Calculated properties

With rev-vdW-DF2, we obtain for CH$_{3}$CH$_{2}$CHC/TiN(100) with mixed N/Ti termination a minimum adsorbate–surface C–N distance of 1.40 Å, a minimum adsorbate–surface C–Ti distance of 2.11 Å and a longest intra-adsorbate C-C bond length of 1.53 Å.